Within r²SCAN, Ba2Pd6AuB (space group R-3m) is found to have a density of states within about 0.4 eV of the Fermi level of 0.244 states/eV per atom.

A neutral Mo vacancy (site 1 of 2) in TaWMo2S8 (space group Pm) (24-atom cell) was studied in rVV10, where its density of states within about 0.4 eV of the Fermi level equals 0.463 states/eV per atom.

WTiMo₂Te₈ (space group P6̄m2) was studied in r²SCAN+rVV10, where its density of states within about 0.4 eV of the Fermi level equals 0.234 states/eV per atom.

Within HSE06, Zr₅TaCoGa₂ (space group Cm) (small pair separation) is found to have a density of states within about 0.4 eV of the Fermi level of 0.720 states/eV per atom.

Within rSCAN, Hf substituting for Sc (next to 4 Au and 4 Cu) in Sc3Au2Cu (space group P-3m1) (16.7% Hf) is found to have a density of states within about 0.4 eV of the Fermi level of 0.741 states/eV per atom.

Within r²SCAN, a neutral platinum vacancy defect (6-fold site) in La₃Rh₂Pt₇ (space group C2/m) (cell size N_atoms = 36) is found to have a density of states within about 0.4 eV of the Fermi level of 0.712 states/eV per atom.

Al substituting for Zn (6-fold site) in CaZn2 (space group P63/mmc) (1 in 24) was studied in LDA, where its density of states within about 0.4 eV of the Fermi level equals 0.459 states/eV per atom.

A neutral As vacancy in Sc7As2Te2 (space group Imm2) (33-atom cell) was studied in PBEsol (remark: doubtful: the average over energy may be far from the value at the Fermi level itself, and can even change the other way), where its density of states within about 0.4 eV of the Fermi level equals 1.083 states/eV per atom.

Within HSE06, a silver-on-germanium substitution (next to 6 Pd and 3 Ti) in TiPdGe (space group P6̄2m) (1-in-9 replacement) (remark: doubtful: the average over energy may be far from the value at the Fermi level itself, and can even change the other way) is found to have a density of states within about 0.4 eV of the Fermi level of 0.443 states/eV per atom.

WCo₄NiSi₉ (space group R3m) was studied in r²SCAN, where its density of states within about 0.4 eV of the Fermi level equals 0.297 states/eV per atom.

VAu₃ (space group Pm3̄m) was studied in HSEsol (remark: doubtful), where its density of states within about 0.4 eV of the Fermi level equals 0.375 states/eV per atom.

Within OFR2, In2BiSe2S2 (space group Imma) is found to have a density of states within about 0.4 eV of the Fermi level of 0.252 states/eV per atom.

Within vdW-DF3-opt2, Sr₅RhAg₂ (space group P1̄) is found to have a density of states within about 0.4 eV of the Fermi level of 0.627 states/eV per atom.

Nb₂VC₂ (space group P4/mbm) was studied in PBEsol, where its density of states within about 0.4 eV of the Fermi level equals 0.462 states/eV per atom, its shear modulus (Hill average) equals 170.7 GPa, its Young's modulus (Hill average) equals 428.8 GPa, its elastic constant C11 equals 510.8 GPa, its elastic constant C12 equals 175.0 GPa and its elastic constant C13 equals 188.4 GPa.

Within r²SCAN+SOC, a tantalum-on-tin substitution in hexagonal Ti₃Sn (1-in-6 replacement) is found to have a density of states within about 0.4 eV of the Fermi level of 1.088 states/eV per atom.

Within BEEF-vdW, a cobalt-on-rhodium substitution (site 2 of 2) in BaRh₂Si₂ (space group P2₁/c) (doped with 12.5% cobalt) is found to have a density of states within about 0.4 eV of the Fermi level of 0.355 states/eV per atom.